{"compound": "Ti2InS", "space_group": "R3m", "method": "r2SCAN+SOC", "N(E) within ~0.4 eV of EF [states/eV per atom]": 0.722}
{"compound": "AlAs4Ga3", "space_group": "Pmm2, orthorhombic", "method": "GGA-PBEsol", "unit-cell edge length a [Å]": 4.026, "unit cell dimension b [Å]": 8.053, "c-axis lattice parameter [Å]": 5.677}
{"compound": "Ti2Sn", "system": "(10-10) film, about 8 Å thick, with Si for the outermost Sn", "method": "r2SCAN meta-GGA", "net magnetization [Bohr magnetons per atom]": 0.50}
{"compound": "Ni2P2U", "space_group": "I4/mmm, tetragonal", "system": "neutral Vac(Ni) defect, 25 atoms per supercell", "method": "DFT-LDA", "N(E) within ~0.4 eV of EF [states/eV per atom]": 1.368, "degree of spin polarisation around EF [%]": 36.77, "total spin magnetic moment of the cell [μB]": 6.631, "largest local magnetic moment (spin contribution) [μB]": 1.258}